With DFT-HSE06, we obtain for NiIr2La2(100) (Immm) (film 8.5 angstroms in thickness) (remark: doubtful: it includes the strain energy of another functional's geometry) a surface energy per unit area of 1.3 J m⁻².
With SOGGA, we obtain for Ni2PtCo3(001) (I4_1/amd) (film 21.0 angstroms in thickness) (remark: doubtful: it includes the strain energy of another functional's geometry) a surface energy per unit area of 3.0 J m⁻².
With MACE-MPA-0 (machine-learned potential), we obtain for the (110) surface of CaY2Pd (P4/mmm) (10.0 Å film) a surface energy per unit area of 0.6 J m⁻².
Calculations on the (010) surface plane of molybdenum hemicarbide (Mo2C) (Pnnm) (film 5.2 angstroms in thickness) with DFT-PBEsol yield a surface energy per unit area of 3.4 J m⁻².
Calculations on Cu5Pd6V(010) (Cmmm) (film 5.8 angstroms in thickness) with r2SCAN+SOC (remark: doubtful: it includes the strain energy of another functional's geometry) yield a surface energy per unit area of 1.7 J m⁻².
With HISS, we obtain for Pd2CaSb(100) (Pnma) (film 11.3 angstroms in thickness) (remark: doubtful: it includes the strain energy of another functional's geometry) a surface energy per unit area of 1.1 J m⁻².
Calculations on Ni3Pd2GeSi3(010) (Amm2) (film 21.5 angstroms in thickness) with HSEsol (remark: doubtful: it includes the strain energy of another functional's geometry) yield a surface energy per unit area of 1.8 J m⁻².
With r2SCAN+SOC, we obtain for PtTi(110) (P4/mmm) (film 13.8 angstroms in thickness) (remark: doubtful: it includes the strain energy of another functional's geometry) a surface energy per unit area of 2.3 J m⁻².
With MACE-MPA-0 (machine-learned potential), we obtain for CuPd3(0001) (P6_3/mmc) (film 8.9 angstroms in thickness) a surface energy per unit area of 1.3 J m⁻².
With MACE-MPA-0 (machine-learned potential), we obtain for the (100) surface of Ta2Pd (Fmmm) (12.7 Å film) a surface energy per unit area of 2.4 J m⁻².
Calculations on Sc4BBi2(001) (I4/mmm) (film 7.5 angstroms in thickness) with DFT-HSE06 (remark: doubtful: it includes the strain energy of another functional's geometry) yield a surface energy per unit area of 0.5 J m⁻².
With MACE-MPA-0 (machine-learned potential), we obtain for Pd4PtTa2(100) (C2/m) (film 8.9 angstroms in thickness) a surface energy per unit area of 2.0 J m⁻².
With BEEF-vdW, we obtain for the (001) surface of Ti3V2N4 (C2/m) (18.6 Å film) (remark: doubtful: it includes the strain energy of another functional's geometry) a surface energy per unit area of 2.5 J m⁻².
Calculations on GaZr4PN2(11-20) (P-6m2) (film 8.3 angstroms in thickness) with DFT (LDA) (remark: doubtful: it includes the strain energy of another functional's geometry) yield a surface energy per unit area of 2.2 J m⁻².
Calculations on PtSeTe(010) (P2_1/m) (film 9.8 angstroms in thickness) with DFT-PBEsol yield a surface energy per unit area of 1.0 J m⁻².
Calculations on In2IrBa(11-20) (R3m) (film 4.7 angstroms in thickness) with DFT-PBEsol yield a surface energy per unit area of 0.7 J m⁻².
With DFT-r2SCAN, we obtain for the (110) surface of TaAu2Cu (P4mm) (10.1 Å film) a surface energy per unit area of 1.7 J m⁻².
With PET-MAD-S 1.6+D3(BJ) (machine-learned potential), we obtain for ordered LiBa0.5Ca0.5P(11-20) (P-3m1) (film 4.4 angstroms in thickness) a surface energy per unit area of 0.9 J m⁻².
With DFT-r2SCAN, we obtain for the (001) surface of Ti5Ru6Al (Immm) (6.4 Å film) a surface energy per unit area of 3.0 J m⁻².
With PET-OMat-S (machine-learned potential), we obtain for the (010) surface of NiCo2Se4 (C2/m) (3.5 Å film) a surface energy per unit area of 0.3 J m⁻².
Calculations on the (10-10) surface of Ca4Pt3Ag (R-3m) (7.1 Å film) with DFT-PBEsol yield a surface energy per unit area of 1.0 J m⁻².
With r2SCAN+D3(BJ)-ATM, we obtain for the (010) surface of CaLa2ZrO6 (P21/c) (9.0 Å film) a surface energy per unit area of 1.3 J m⁻².
With r2SCAN+D3(BJ), we obtain for Pd7ScAs2(100) (I4/mmm) (film 8.0 angstroms in thickness) (remark: doubtful: it includes the strain energy of another functional's geometry) a surface energy per unit area of 1.7 J m⁻².
Calculations on CoYSb2(100) (P4/nmm) (film 8.5 angstroms in thickness) with optB88-vdW (remark: doubtful: it includes the strain energy of another functional's geometry) yield a surface energy per unit area of 1.1 J m⁻².
With DFT-r2SCAN, we obtain for the (11-20) surface of MoCrC (P3m1) (4.4 Å film) a surface energy per unit area of 3.1 J m⁻².
With PET-MAD-S 1.6 (machine-learned potential), we obtain for PtK2Sb2(010) (Cmcm) (film 14.5 angstroms in thickness) a surface energy per unit area of 0.2 J m⁻².
Calculations on CrLiRb2Br6(10-10) (P-3m1) (film 12.6 angstroms in thickness) with DFT (LDA) (remark: doubtful: it includes the strain energy of another functional's geometry) yield a surface energy per unit area of 0.2 J m⁻².
Calculations on SrH4N2(001) (I4_1/amd) (film 10.9 angstroms in thickness) with PBEsol+D3(BJ) (remark: doubtful: it includes the strain energy of another functional's geometry) yield a surface energy per unit area of 0.6 J m⁻².
With DFT-HSE06, we obtain for ordered InP0.4As0.6(100) (C2) (film 14.2 angstroms in thickness) a surface energy per unit area of 0.9 J m⁻².
With DFT-HSE06, we obtain for MnCs2Cl6(110) (Fm-3m) (film 7.2 angstroms in thickness) a surface energy per unit area of 0.1 J m⁻².
With DFT-HSE06, we obtain for the (010) surface of Rb2CaZn2S4 (C2/m) (5.9 Å film) a surface energy per unit area of 0.6 J m⁻².
Calculations on AgLaBaS3(010) (P2_1/m) (film 4.2 angstroms in thickness) with DFT-HSE06 yield a surface energy per unit area of 0.4 J m⁻².